Calculated properties

formula	space group	system	method	remark	result
ordered Hf₀.₅Zr₀.₅O₂	No. 7	Y(Zr)–Y(Zr) complex, polar orthorhombic phase, Hf and Zr in alternate (001) planes, charge -1, spin 1/2, about C1 symmetry, nucleus: Y with 7 O at 2.16 to 2.35 Å, part of the defect, 4.43 Å from the atom with the most spin	DD-PBE0 on HSE06 geometries	this charge is never the stable one	∫(ρ↑ − ρ↓) dV over the atom's Voronoi cell 0.000 electrons
a-In–Ga–Zn–O with cation ratio In:Ga:Zn = 2:2:1	-	O atom (neighbours Ga at 1.86 Å (which has 4 O), Ga at 1.90 Å (5 O), In at 2.14 Å (6 O)), quenched sample no. 6, free of defects, convolved with a 1 eV broadening function, energies calibrated on the observed peak of ZnO	r2SCAN with half a core hole	such values missed their lab check; a learned potential made the glass	O K-edge XANES onset energy at σ = 0.25 Mb 532.31 eV; O K-edge XAS centroid (528–548 eV) 539.18 eV; 1st peak energy in O K-XANES (of 3 peaks) 534.5 eV; E_peak (O K-edge XAS, 2nd of 3 peaks) 537.2 eV; oxygen K-edge NEXAFS peak position (3rd peak out of 3) 539.9 eV